We ran r²SCAN on Ni2ScLa2 (P4/mbm, no. 127) and found that its first-neighbor distance r(Ni–Ni) is 2.62 Å, its shortest La–Ni bond length is 2.94 Å and its shortest Sc–Ni bond length is 2.99 Å.

When Rh5CoV6 (Immm, no. 71) is calculated with r²SCAN, the shortest V–Rh bond length is 2.57 Å and the shortest V–Co bond length is 2.59 Å.

We ran r²SCAN on Ti2ON2 (P1, no. 1) and found that its shortest Ti–N bond length is 1.93 Å and its shortest Ti–O bond length is 2.00 Å.

We ran r²SCAN on Ba8Sb (I4/mmm, no. 139) and found that its shortest Ba–Sb bond length is 3.75 Å and its first-neighbor distance r(Ba–Ba) is 4.04 Å.

When La2Y2CBi2 (I4/mmm, no. 139) is calculated with r2SCAN+rVV10, the shortest Y–C bond length is 2.43 Å, the shortest La–C bond length is 2.70 Å and the shortest Y–Bi bond length is 3.33 Å.

When Ga2Fe3 (R-3m, no. 166) is calculated with r²SCAN, the first-neighbor distance r(Fe–Fe) is 2.48 Å and the shortest Fe–Ga bond length is 2.50 Å.

We ran r2SCAN+rVV10 on Hg3Rb2Se4 (Ibam, no. 72) and found that its shortest Hg–Se bond length is 2.48 Å and its shortest Rb–Se bond length is 3.49 Å.

When AuIr3Y2Ge4 (P-4m2, no. 115) is calculated with r²SCAN, the shortest Ir–Ge bond length is 2.38 Å, the shortest Au–Ge bond length is 2.56 Å and the shortest Y–Ir bond length is 3.21 Å.

We ran r2SCAN+rVV10 on CaMgSnAs2 (Cmc21) and found that its shortest Mg–As bond length is 2.59 Å, its shortest Sn–As bond length is 2.78 Å and its shortest Ca–As bond length is 2.98 Å.

When In3Rh2La2 (C2/m, no. 12) is calculated with r²SCAN, the shortest Rh–In bond length is 2.78 Å and the shortest La–Rh bond length is 2.81 Å.

We ran r²SCAN on ZnRu2P (Cmcm, no. 63) and found that its shortest Ru–P bond length is 2.30 Å and its shortest Zn–P bond length is 2.59 Å.

When Ca6N3I2Br (P-3m1) is calculated with r²SCAN, the shortest Ca–N bond length is 2.49 Å, the shortest Ca–Br bond length is 3.10 Å and the shortest Ca–I bond length is 3.28 Å.

When GaZn5Mn2 (Pbam, no. 55) is calculated with r²SCAN, the shortest Mn–Ga bond length is 2.67 Å and the first-neighbor distance r(Zn–Zn) is 2.67 Å.

We ran r2SCAN+rVV10 on PaSr2Cl8 (C2/m, no. 12) and found that its shortest Pa–Cl bond length is 2.60 Å and its shortest Sr–Cl bond length is 2.85 Å.

We ran r2SCAN+rVV10 on Be(NH3)4Cl2 (Pna21) and found that its shortest N–H bond length is 1.02 Å, its shortest Be–N bond length is 1.71 Å and its shortest H–Cl bond length is 2.25 Å.

When BeMgH4 (I41/amd, no. 141) is calculated with r²SCAN, the shortest Be–H bond length is 1.43 Å and the shortest Mg–H bond length is 1.99 Å.

We ran r2SCAN+U on UCs2SeBr5 (I4mm, no. 107) and found that its shortest U–Se bond length is 2.55 Å, its shortest U–Br bond length is 2.76 Å and its shortest Cs–Br bond length is 3.93 Å.

We ran r2SCAN+U on YAg3Co4O12 (Im-3) and found that its shortest Co–O bond length is 1.91 Å, its shortest Ag–O bond length is 2.01 Å and its shortest Y–O bond length is 2.50 Å.

We ran r2SCAN+rVV10 on C13H14O3 (P-1, no. 2) and found that its shortest C–H bond length is 1.08 Å, its shortest C–O bond length is 1.21 Å and its first-neighbor distance r(C–C) is 1.34 Å.

We ran r²SCAN on YRhPtAu (Pmmm) and found that its shortest Pt–Au bond length is 2.88 Å and its shortest Y–Rh bond length is 2.88 Å.

When Al2Au8Pd (C2/m, no. 12) is calculated with r²SCAN, the shortest Au–Al bond length is 2.66 Å and the shortest Pd–Au bond length is 2.77 Å.

We ran r2SCAN+rVV10 on Ba2InGaSe5 (Cmc21) and found that its shortest Ga–Se bond length is 2.37 Å, its shortest In–Se bond length is 2.60 Å and its shortest Ba–Se bond length is 3.22 Å.

When Er12Re5C15 (P-62m) is calculated with r²SCAN, the first-neighbor distance r(C–C) is 1.35 Å, the shortest Re–C bond length is 1.89 Å and the shortest Er–C bond length is 2.33 Å.

We ran r²SCAN on RhSc2As2 (P63/mmc, no. 194) and found that its shortest Rh–As bond length is 2.43 Å and its shortest Sc–As bond length is 2.79 Å.